Calculated properties

Ge3 Ni1 Y2 [P6/mmm, No. 191], Zn_Ni center, 1 in 4; PBEsol (remark: doubtful); ΔE_sub: 1.1 eV
Cs2 I6 Po1 [Fm-3m, No. 225], Ta_Po center, 1 in 4; BEEF-vdW; ΔE_sub: -0.4 eV